## OH/H-terminated Si(100)-(2×1) (one of each per dimer, all OH on the same side of the dimer row), band of the antisymmetric deformation of CH3 bonded to N (the higher in wavenumber of 2 such; 3 modes per cell) at the reacting site after the step O-H* + Hf(NEtMe)4 → O-Hf(NEtMe)3* + HNEtMe, 1.2 nm² supercell
GGA-PBEsol results
remark: not checked against measurements; the product may have lower forms; rough, from few k-points
integrated IR absorption intensity per cell, summed over both in-plane polarisations: 30 km/mol

## α-cristobalite SiO2(101) with 4.9 single silanols per nm², band of the skeletal bend at C bonded to three C and N (mixed with the skeletal bend at Mo bonded to three N and O; rock of CH3 bonded to C; the 2nd highest in wavenumber of 3 such; one mode per cell) at the reacting site after the step O-H* + Mo(NtBu)2(NMe2)2 → O-Mo(NtBu)2(NMe2)* + HNMe2, 1.6 nm² cell
r2SCAN+rVV10 results
remark: not checked against measurements; the product may have lower forms
out-of-plane IR intensity per cell: 0.7 km/mol

## Ge(100)-(2×1), with one OH and one H on each dimer, and every OH on the same side of the row, band of the bend of OH bonded to Ge (the lower in wavenumber of 2 such; one mode per cell) at the reacting site after the step O-H* + Hf(NEtMe)4 → O-Hf(NEtMe)3* + HNEtMe, 1.3 nm² cell
r2SCAN+rVV10 results
remark: not checked against measurements; this method's intensities are noisy on Si and Ge, and weak ones by twofold or more; the product may have lower forms
out-of-plane IR intensity per cell: 21 km/mol

## β-Si3N4(0001) with 6.0 NH2/nm² and 6.0 NH/nm², band of the Si-N stretch of NH2 bonded to Si (mixed with the motion of the slab's own bonds; one mode per cell) at the reacting site before the step N-H* + SiMe3Cl → N-SiMe2Cl* + CH4, 1.5 nm² supercell
HSE06-D3(BJ) results
remark: not checked against measurements
out-of-plane IR intensity per cell: 24 km/mol

## α-Al2O3(0001) (hydroxylated, bridging OH: 15.3 nm⁻²), band of the O-H stretch of weakly hydrogen-bonded OH bonded to two Al (the higher in wavenumber of 2 such; one mode per cell) at the reacting site after the step O-H* + SiMe2(NMe2)2 → O-SiMe2(NMe2)* + HNMe2, 1.4 nm² supercell
r2SCAN+rVV10 results
remark: not checked against measurements; the product may have lower forms
out-of-plane IR intensity per cell: 38 km/mol